{"formula": "CoNi₅", "sg": "P4/mmm", "xc": "r2SCAN", "plasma energy ħω_p [eV]": 6.95, "Fermi velocity vF (rms) [×10⁵ m/s]": 4.32, "product of electrical resistivity ρ and carrier mean free path λ [×10⁻¹⁶ Ω m²]": 5.83, "minimum plasma frequency [eV]": 6.59, "maximum plasma frequency [eV]": 7.12, "resistivity × MFP along the best axis [×10⁻¹⁶ Ω m²]": 5.06}
{"formula": "CeRhIn₅", "sg": "P4/mmm", "xc": "r2SCAN", "plasma energy ħω_p [eV]": 3.65, "Fermi velocity vF (rms) [×10⁵ m/s]": 4.97, "product of electrical resistivity ρ and carrier mean free path λ [×10⁻¹⁶ Ω m²]": 20.7, "minimum plasma frequency [eV]": 2.57, "maximum plasma frequency [eV]": 4.08, "resistivity × MFP along the best axis [×10⁻¹⁶ Ω m²]": 17.1}
{"formula": "PdAuZn₆", "sg": "C2/m", "xc": "r2SCAN", "plasma energy ħω_p [eV]": 7.38, "Fermi velocity vF (rms) [×10⁵ m/s]": 11.6, "product of electrical resistivity ρ and carrier mean free path λ [×10⁻¹⁶ Ω m²]": 10.8, "minimum plasma frequency [eV]": 6.63, "maximum plasma frequency [eV]": 8.15, "resistivity × MFP along the best axis [×10⁻¹⁶ Ω m²]": 9.12}
{"formula": "SrMg₃Rh", "sg": "Pm3̄m", "xc": "r2SCAN", "plasma energy ħω_p [eV]": 4.73, "Fermi velocity vF (rms) [×10⁵ m/s]": 6.21, "product of electrical resistivity ρ and carrier mean free path λ [×10⁻¹⁶ Ω m²]": 15.7}
{"formula": "CsRbPaO₄", "sg": "I4mm", "xc": "r2SCAN", "plasma energy ħω_p [eV]": 1.10, "Fermi velocity vF (rms) [×10⁵ m/s]": 2.06, "product of electrical resistivity ρ and carrier mean free path λ [×10⁻¹⁶ Ω m²]": 90.4, "minimum plasma frequency [eV]": 0.05, "maximum plasma frequency [eV]": 1.35, "resistivity × MFP along the best axis [×10⁻¹⁶ Ω m²]": 60.3}
{"formula": "Ta3VMo4", "sg": "P4/mmm", "xc": "r2SCAN", "plasma energy ħω_p [eV]": 7.33, "Fermi velocity vF (rms) [×10⁵ m/s]": 7.30, "product of electrical resistivity ρ and carrier mean free path λ [×10⁻¹⁶ Ω m²]": 7.39, "minimum plasma frequency [eV]": 6.62, "maximum plasma frequency [eV]": 7.67, "resistivity × MFP along the best axis [×10⁻¹⁶ Ω m²]": 6.73}
{"formula": "CaMg₂Au₂Al₂", "sg": "R3̄m", "xc": "r2SCAN", "plasma energy ħω_p [eV]": 5.77, "Fermi velocity vF (rms) [×10⁵ m/s]": 8.57, "product of electrical resistivity ρ and carrier mean free path λ [×10⁻¹⁶ Ω m²]": 13.1, "minimum plasma frequency [eV]": 5.00, "maximum plasma frequency [eV]": 6.11, "resistivity × MFP along the best axis [×10⁻¹⁶ Ω m²]": 12.2}
{"formula": "Y₄ZrRh₃", "sg": "I4/mcm", "xc": "r2SCAN", "plasma energy ħω_p [eV]": 2.05, "Fermi velocity vF (rms) [×10⁵ m/s]": 2.09, "product of electrical resistivity ρ and carrier mean free path λ [×10⁻¹⁶ Ω m²]": 26.7, "minimum plasma frequency [eV]": 2.01, "maximum plasma frequency [eV]": 2.07, "resistivity × MFP along the best axis [×10⁻¹⁶ Ω m²]": 26.5}
{"formula": "La₂MgRh₄Bi₃", "sg": "P4̄m2", "xc": "r2SCAN", "plasma energy ħω_p [eV]": 2.80, "Fermi velocity vF (rms) [×10⁵ m/s]": 3.61, "product of electrical resistivity ρ and carrier mean free path λ [×10⁻¹⁶ Ω m²]": 24.9, "minimum plasma frequency [eV]": 2.24, "maximum plasma frequency [eV]": 3.04, "resistivity × MFP along the best axis [×10⁻¹⁶ Ω m²]": 21.5}
{"formula": "Ba₃Au₄In₄", "sg": "Immm", "xc": "r2SCAN", "plasma energy ħω_p [eV]": 3.30, "Fermi velocity vF (rms) [×10⁵ m/s]": 5.44, "product of electrical resistivity ρ and carrier mean free path λ [×10⁻¹⁶ Ω m²]": 26.8, "minimum plasma frequency [eV]": 3.23, "maximum plasma frequency [eV]": 3.41, "resistivity × MFP along the best axis [×10⁻¹⁶ Ω m²]": 24.8}
{"formula": "CaCo2SiB", "sg": "I4mm", "xc": "r2SCAN", "plasma energy ħω_p [eV]": 3.95, "Fermi velocity vF (rms) [×10⁵ m/s]": 4.42, "product of electrical resistivity ρ and carrier mean free path λ [×10⁻¹⁶ Ω m²]": 14.1, "minimum plasma frequency [eV]": 3.51, "maximum plasma frequency [eV]": 4.71, "resistivity × MFP along the best axis [×10⁻¹⁶ Ω m²]": 10.4}
{"formula": "Zr₂Fe₃Ge", "sg": "P6₃/mmc", "xc": "r2SCAN", "plasma energy ħω_p [eV]": 2.69, "Fermi velocity vF (rms) [×10⁵ m/s]": 3.00, "product of electrical resistivity ρ and carrier mean free path λ [×10⁻¹⁶ Ω m²]": 22.3, "minimum plasma frequency [eV]": 2.36, "maximum plasma frequency [eV]": 3.26, "resistivity × MFP along the best axis [×10⁻¹⁶ Ω m²]": 16.3}
{"formula": "Ag2Au3Zn2", "sg": "Immm", "xc": "r2SCAN", "plasma energy ħω_p [eV]": 7.14, "Fermi velocity vF (rms) [×10⁵ m/s]": 11.0, "product of electrical resistivity ρ and carrier mean free path λ [×10⁻¹⁶ Ω m²]": 11.2, "minimum plasma frequency [eV]": 6.21, "maximum plasma frequency [eV]": 7.80, "resistivity × MFP along the best axis [×10⁻¹⁶ Ω m²]": 9.54}
{"formula": "Ba₂Mg₃Sn₄", "sg": "C2/m", "xc": "r2SCAN", "plasma energy ħω_p [eV]": 1.91, "Fermi velocity vF (rms) [×10⁵ m/s]": 3.74, "product of electrical resistivity ρ and carrier mean free path λ [×10⁻¹⁶ Ω m²]": 54.9, "minimum plasma frequency [eV]": 1.52, "maximum plasma frequency [eV]": 2.08, "resistivity × MFP along the best axis [×10⁻¹⁶ Ω m²]": 42.7}
{"formula": "MgRhAg2", "sg": "P4/mmm", "xc": "r2SCAN", "plasma energy ħω_p [eV]": 5.30, "Fermi velocity vF (rms) [×10⁵ m/s]": 6.12, "product of electrical resistivity ρ and carrier mean free path λ [×10⁻¹⁶ Ω m²]": 11.9, "minimum plasma frequency [eV]": 5.07, "maximum plasma frequency [eV]": 5.41, "resistivity × MFP along the best axis [×10⁻¹⁶ Ω m²]": 11.6}
{"formula": "CaIr₆Ge₃Si", "sg": "P6̄m2", "xc": "r2SCAN", "plasma energy ħω_p [eV]": 3.41, "Fermi velocity vF (rms) [×10⁵ m/s]": 4.70, "product of electrical resistivity ρ and carrier mean free path λ [×10⁻¹⁶ Ω m²]": 20.9, "minimum plasma frequency [eV]": 3.35, "maximum plasma frequency [eV]": 3.44, "resistivity × MFP along the best axis [×10⁻¹⁶ Ω m²]": 20.2}
{"formula": "ZnAl", "sg": "R3̄m", "xc": "r2SCAN", "plasma energy ħω_p [eV]": 11.26, "Fermi velocity vF (rms) [×10⁵ m/s]": 16.3, "product of electrical resistivity ρ and carrier mean free path λ [×10⁻¹⁶ Ω m²]": 6.46, "minimum plasma frequency [eV]": 11.11, "maximum plasma frequency [eV]": 11.56, "resistivity × MFP along the best axis [×10⁻¹⁶ Ω m²]": 6.25}
{"formula": "Rh₂ZnB₂", "sg": "I4/mmm", "xc": "r2SCAN", "plasma energy ħω_p [eV]": 3.52, "Fermi velocity vF (rms) [×10⁵ m/s]": 4.69, "product of electrical resistivity ρ and carrier mean free path λ [×10⁻¹⁶ Ω m²]": 20.2, "minimum plasma frequency [eV]": 2.02, "maximum plasma frequency [eV]": 4.07, "resistivity × MFP along the best axis [×10⁻¹⁶ Ω m²]": 15.5}
{"formula": "Mg₄Pd₃Pt", "sg": "R3̄m", "xc": "r2SCAN", "plasma energy ħω_p [eV]": 6.46, "Fermi velocity vF (rms) [×10⁵ m/s]": 8.31, "product of electrical resistivity ρ and carrier mean free path λ [×10⁻¹⁶ Ω m²]": 10.4, "minimum plasma frequency [eV]": 6.37, "maximum plasma frequency [eV]": 6.50, "resistivity × MFP along the best axis [×10⁻¹⁶ Ω m²]": 10.3}
{"formula": "La₂PtZn₇", "sg": "P4̄m2", "xc": "r2SCAN", "plasma energy ħω_p [eV]": 4.18, "Fermi velocity vF (rms) [×10⁵ m/s]": 4.67, "product of electrical resistivity ρ and carrier mean free path λ [×10⁻¹⁶ Ω m²]": 14.0, "minimum plasma frequency [eV]": 3.05, "maximum plasma frequency [eV]": 4.64, "resistivity × MFP along the best axis [×10⁻¹⁶ Ω m²]": 11.4}
{"formula": "YCo6Sn6", "sg": "P6/mmm", "xc": "r2SCAN", "plasma energy ħω_p [eV]": 2.34, "Fermi velocity vF (rms) [×10⁵ m/s]": 2.38, "product of electrical resistivity ρ and carrier mean free path λ [×10⁻¹⁶ Ω m²]": 23.4, "minimum plasma frequency [eV]": 2.32, "maximum plasma frequency [eV]": 2.39, "resistivity × MFP along the best axis [×10⁻¹⁶ Ω m²]": 22.4}
{"formula": "Ba₃BiSn₂O₉", "sg": "P3̄m1", "xc": "r2SCAN", "plasma energy ħω_p [eV]": 2.21, "Fermi velocity vF (rms) [×10⁵ m/s]": 5.88, "product of electrical resistivity ρ and carrier mean free path λ [×10⁻¹⁶ Ω m²]": 59.3, "minimum plasma frequency [eV]": 1.25, "maximum plasma frequency [eV]": 2.56, "resistivity × MFP along the best axis [×10⁻¹⁶ Ω m²]": 44.1}
{"formula": "V₃Zn₂C", "sg": "P4₁32", "xc": "r2SCAN", "plasma energy ħω_p [eV]": 2.67, "Fermi velocity vF (rms) [×10⁵ m/s]": 2.53, "product of electrical resistivity ρ and carrier mean free path λ [×10⁻¹⁶ Ω m²]": 18.9}
{"formula": "Ti₄CoGa₃", "sg": "Pmm2", "xc": "r2SCAN", "plasma energy ħω_p [eV]": 2.80, "Fermi velocity vF (rms) [×10⁵ m/s]": 2.61, "product of electrical resistivity ρ and carrier mean free path λ [×10⁻¹⁶ Ω m²]": 18.5, "minimum plasma frequency [eV]": 1.04, "maximum plasma frequency [eV]": 4.30, "resistivity × MFP along the best axis [×10⁻¹⁶ Ω m²]": 8.69}
{"formula": "ZnGa3", "sg": "P4/mmm", "xc": "r2SCAN", "plasma energy ħω_p [eV]": 11.50, "Fermi velocity vF (rms) [×10⁵ m/s]": 15.4, "product of electrical resistivity ρ and carrier mean free path λ [×10⁻¹⁶ Ω m²]": 6.02, "minimum plasma frequency [eV]": 11.15, "maximum plasma frequency [eV]": 12.17, "resistivity × MFP along the best axis [×10⁻¹⁶ Ω m²]": 5.36}
{"formula": "La₃Zn₂As₆", "sg": "C2/m", "xc": "r2SCAN", "plasma energy ħω_p [eV]": 4.16, "Fermi velocity vF (rms) [×10⁵ m/s]": 12.1, "product of electrical resistivity ρ and carrier mean free path λ [×10⁻¹⁶ Ω m²]": 35.5, "minimum plasma frequency [eV]": 0.47, "maximum plasma frequency [eV]": 5.11, "resistivity × MFP along the best axis [×10⁻¹⁶ Ω m²]": 23.5}
{"formula": "Sr2LuRhO6", "sg": "P21/c", "xc": "r2SCAN", "plasma energy ħω_p [eV]": 1.62, "Fermi velocity vF (rms) [×10⁵ m/s]": 1.87, "product of electrical resistivity ρ and carrier mean free path λ [×10⁻¹⁶ Ω m²]": 39.0, "minimum plasma frequency [eV]": 1.56, "maximum plasma frequency [eV]": 1.69, "resistivity × MFP along the best axis [×10⁻¹⁶ Ω m²]": 36.3}
{"formula": "NiFeTe₂", "sg": "P4̄m2", "xc": "r²SCAN+rVV10", "plasma energy ħω_p [eV]": 2.32, "Fermi velocity vF (rms) [×10⁵ m/s]": 2.46, "product of electrical resistivity ρ and carrier mean free path λ [×10⁻¹⁶ Ω m²]": 23.8, "minimum plasma frequency [eV]": 1.48, "maximum plasma frequency [eV]": 2.65, "resistivity × MFP along the best axis [×10⁻¹⁶ Ω m²]": 18.6}
{"formula": "Zr₂Ir₂Al", "sg": "Immm", "xc": "r2SCAN", "plasma energy ħω_p [eV]": 4.37, "Fermi velocity vF (rms) [×10⁵ m/s]": 4.38, "product of electrical resistivity ρ and carrier mean free path λ [×10⁻¹⁶ Ω m²]": 12.5, "minimum plasma frequency [eV]": 3.29, "maximum plasma frequency [eV]": 5.27, "resistivity × MFP along the best axis [×10⁻¹⁶ Ω m²]": 9.12}
{"formula": "RaAl₄", "sg": "I4/mmm", "xc": "r2SCAN", "plasma energy ħω_p [eV]": 3.62, "Fermi velocity vF (rms) [×10⁵ m/s]": 7.29, "product of electrical resistivity ρ and carrier mean free path λ [×10⁻¹⁶ Ω m²]": 29.2, "minimum plasma frequency [eV]": 2.07, "maximum plasma frequency [eV]": 4.19, "resistivity × MFP along the best axis [×10⁻¹⁶ Ω m²]": 22.4}
{"formula": "SrAg2AlSe4", "sg": "I222", "xc": "r²SCAN+rVV10", "plasma energy ħω_p [eV]": 2.15, "Fermi velocity vF (rms) [×10⁵ m/s]": 3.46, "product of electrical resistivity ρ and carrier mean free path λ [×10⁻¹⁶ Ω m²]": 42.0, "minimum plasma frequency [eV]": 1.91, "maximum plasma frequency [eV]": 2.43, "resistivity × MFP along the best axis [×10⁻¹⁶ Ω m²]": 32.8}
{"formula": "Ba2NiPtO6", "sg": "Fm-3m", "xc": "r²SCAN+U", "plasma energy ħω_p [eV]": 1.40, "Fermi velocity vF (rms) [×10⁵ m/s]": 1.58, "product of electrical resistivity ρ and carrier mean free path λ [×10⁻¹⁶ Ω m²]": 43.4, "spin polarization of the current [%]": -100}